Calculated properties

compound; symmetry; method; lowest optical phonon at the zone centre (negative if imaginary) [cm⁻¹]
In3GaTe2Se2; R3m, no. 160; PET-OMat-S+D3(BJ) (machine-learned potential); 19.15
In5As2Sb3; R-3m, no. 166; PET-OMAD-S (machine-learned potential); 37.27